{"compound": "amorphous In-Zn oxide (In:Zn = 1:2)", "system": "In atom (bonded to 4 O and 1 H; to 5 O without the defect; 1.84 Å from the defect) at an O vacancy with one H 2.6 Å away (charge -1; as H on metal; the missing O was bonded to 2 In and 1 Zn; the metals nearest to the vacant site are Zn at 1.7 Å, In at 1.7 Å, In at 1.9 Å, In at 3.2 Å and Zn at 3.7 Å)", "method": "DFT-r2SCAN", "remark": "not checked against measurements; a learned potential made the glass; metals trap two of the electrons, and in HSE06 such forms are almost never as stable as charge +1; without the cell's charged background, about 0.2 eV higher per unit of positive charge; with the core hole its sign may differ", "In 1s binding energy shift in the initial-state approximation, relative to the In mean in the pristine film [eV]": 0.04, "initial-state In 1s core-level shift (CLS) from the same atom's binding energy in the pristine structure [eV]": 0.02}
{"compound": "amorphous In-Ga-Zn-O (In:Ga:Zn = 3:1:1)", "system": "O atom (bonded to 2 In and 2 Zn; 3.13 Å from the defect) at an O vacancy (charge 0; the missing O was bonded to 3 In and 1 Zn; nearest metals In at 2.0 Å, In at 2.1 Å, Zn at 2.5 Å, In at 2.7 Å and Zn at 2.9 Å)", "method": "HSE06 on r2SCAN geometries", "remark": "such values missed their lab check; a learned potential made the glass; it may ionize in a larger cell", "NQCC C_Q for ¹⁷O [MHz]": -2.40}
{"compound": "bare (111) surface of cubic bixbyite Y2O3", "system": "surface Y atom (bonded to 5 O, and to S of the adsorbate; 0.9 Å below the adsorbate-free surface's top heavy atom; one of 3 alike) beside reacted EtSH (split into C2H5S (on Y) and H (on O)), θ = 0.52 nm⁻²", "method": "PBEsol ΔSCF on r2SCAN+rVV10 geometries", "remark": "its lab check passed, but had no case like this; other products may be lower; less sure for a transition metal in a compound", "Y 3d5/2 core-level shift with respect to the substrate line [eV]": 0.13}
{"compound": "alpha-quartz GeO2", "space_group": "P3121", "system": "vacancy of Ge, net spin 0 μB at charge 0 and 1 μB at charge -1, in a metastable form at charge -1", "method": "DD-r2SCAN", "remark": "one charge is never the lowest (negative U)", "acceptor ionization energy (-/0) [eV]": 6.47, "(-/0) acceptor level below the conduction band [eV]": 1.36}
{"compound": "baddeleyite (ZrO2)", "system": "Ge(Zr)-Y(Zr), charge 0, spin 1/2, about C1 symmetry, nucleus: Y with 7 O at 2.16 to 2.59 Å, part of the defect, 4.55 Å from the atom with the most spin", "method": "DFT-HSE06", "remark": "a lower, rearranged state exists; the isotropic part lacks core polarization", "⁸⁹Y isotropic hyperfine coupling constant [MHz]": -5.52, "⁸⁹Y dipolar hyperfine coupling constant T (A∥ = A_iso + 2T) [MHz]": -1.37}
{"compound": "w-AlN", "system": "Mg(Al)-Vac(Al), charge -1, spin 3/2, about Cs symmetry, nucleus: N with 3 Al at 1.84 Å, 3.23 Å from the atom with the most spin", "method": "r2SCAN on HSE06 geometries", "e²Qq/h (¹⁴N) [MHz]": 2.26, "net unpaired spin inside the atomic Voronoi polyhedron [electrons]": 0.381}
{"compound": "(0001) face of α-quartz (SiO2) carrying 9.7 geminal silanol groups per square nanometre", "system": "ordered monolayer of the aminosilane C15H36N2Si (O-H* + R-SiMe2(NMe2) → O-SiMe2R* + HNMe2, R = 11-aminoundecyl), Γ = 2.44 molecules nm⁻², 2/cell", "method": "BEEF-vdW on rev-vdW-DF2 geometries", "remark": "this kind of calculation missed its lab check; such changes were mostly too negative", "change in work function after coating, taken as the vacuum-level step with band bending neglected [eV]": -0.61}
{"compound": "clean (001) surface of anatase TiO2", "system": "etch step CH2F2(g) → CH2 (on 2 O) + 2 F (each on 1 Ti), with the surface's Ti-O and Ti-O parted (CH2F2 breaking its C-F bond), A = 1.28 nm² per surface cell", "method": "rev-vdW-DF2//r2SCAN+rVV10", "remark": "not checked against measurements; the surface is metastable, as it has a lower form", "E(TS) − E(adsorbed state) [eV]": 0.67, "E_TS − E_separated reactants [eV]": 0.18, "reverse activation energy [eV]": 4.24, "highest overall barrier between any state and a later state on the energy profile [eV]": 0.67}